{"compound": "B2NP", "space_group": "P-4m2", "system": "(100) face, 10.1 Å thick", "method": "r²SCAN", "mean distance to the nearest neighbour [Å]": 1.691, "distance between the film's outermost nuclei [Å]": 9.357, "shortest distance between two atoms [Å]": 1.504}
{"compound": "Pt2NiSi4", "space_group": "R-3m", "system": "(11-20) face, 7.5 Å thick", "method": "r²SCAN", "mean distance to the nearest neighbour [Å]": 2.306, "distance between the film's outermost nuclei [Å]": 6.013, "shortest distance between two atoms [Å]": 2.241}
{"compound": "Sc2In2GaN5", "space_group": "Immm", "system": "(010) face, 9.1 Å thick", "method": "HSE", "mean distance to the nearest neighbour [Å]": 2.194, "distance between the film's outermost nuclei [Å]": 6.908, "shortest distance between two atoms [Å]": 2.090}
{"compound": "YCoAl2", "space_group": "Cmcm", "system": "(001) surface, 14.0 Å film", "method": "r²SCAN", "mean distance to the nearest neighbour [Å]": 2.492, "distance between the film's outermost nuclei [Å]": 12.89, "shortest distance between two atoms [Å]": 2.357}
{"compound": "Nb2S", "space_group": "P4/nmm", "system": "(100) surface, 5.0 Å film", "method": "r²SCAN", "mean distance to the nearest neighbour [Å]": 2.466, "distance between the film's outermost nuclei [Å]": 3.669, "shortest distance between two atoms [Å]": 2.383}
{"compound": "CrAl2", "space_group": "I41/amd", "system": "(001) face, 11.5 Å thick", "method": "r²SCAN", "mean distance to the nearest neighbour [Å]": 2.703, "distance between the film's outermost nuclei [Å]": 10.11, "shortest distance between two atoms [Å]": 2.673}
{"compound": "orthorhombic Cu3Ge", "system": "(100) face, 8.3 Å thick", "method": "r²SCAN", "mean distance to the nearest neighbour [Å]": 2.545, "distance between the film's outermost nuclei [Å]": 6.455, "shortest distance between two atoms [Å]": 2.510}
{"compound": "Ti4CSb2", "space_group": "I4/mmm", "system": "(001) face, 7.0 Å thick", "method": "r²SCAN", "mean distance to the nearest neighbour [Å]": 2.291, "distance between the film's outermost nuclei [Å]": 4.376, "shortest distance between two atoms [Å]": 2.009}
{"compound": "TaNb4Mo5", "space_group": "P4/mmm", "system": "(110) face, 9.0 Å thick", "method": "r²SCAN", "mean distance to the nearest neighbour [Å]": 2.722, "distance between the film's outermost nuclei [Å]": 6.734, "shortest distance between two atoms [Å]": 2.701}
{"compound": "Ni2As", "space_group": "Fm-3m", "system": "(111) surface, 15.6 Å film", "method": "r²SCAN", "mean distance to the nearest neighbour [Å]": 2.299, "distance between the film's outermost nuclei [Å]": 13.05, "shortest distance between two atoms [Å]": 2.233}
{"compound": "NpIr2Si2", "space_group": "P4/nmm", "system": "(100) face, 8.2 Å thick", "method": "GGA-PBEsol", "remark": "not the ground state", "mean distance to the nearest neighbour [Å]": 2.497, "distance between the film's outermost nuclei [Å]": 6.364, "shortest distance between two atoms [Å]": 2.361}
{"compound": "CsHg2GaSe4", "space_group": "I222", "system": "(001) face, 9.1 Å thick", "method": "HSE", "mean distance to the nearest neighbour [Å]": 2.604, "distance between the film's outermost nuclei [Å]": 7.985, "shortest distance between two atoms [Å]": 2.430}
{"compound": "ScPd7As2", "space_group": "I4/mmm", "system": "(100) surface, 4.0 Å film", "method": "r²SCAN", "mean distance to the nearest neighbour [Å]": 2.500, "distance between the film's outermost nuclei [Å]": 2.145, "shortest distance between two atoms [Å]": 2.452}
{"compound": "YFe2BSi", "space_group": "I4mm", "system": "(100) face, 3.7 Å thick", "method": "r²SCAN", "mean distance to the nearest neighbour [Å]": 2.175, "distance between the film's outermost nuclei [Å]": 2.141, "shortest distance between two atoms [Å]": 2.027}
{"compound": "WMoSi2C4", "space_group": "P3m1", "system": "(11-20) face, 6.2 Å thick", "method": "r²SCAN", "mean distance to the nearest neighbour [Å]": 1.873, "distance between the film's outermost nuclei [Å]": 5.119, "shortest distance between two atoms [Å]": 1.764}
{"compound": "MnFePtNi3", "space_group": "P4mm", "system": "(110) face, 7.4 Å thick", "method": "GGA-PBEsol", "mean distance to the nearest neighbour [Å]": 2.428, "distance between the film's outermost nuclei [Å]": 6.017, "shortest distance between two atoms [Å]": 2.365}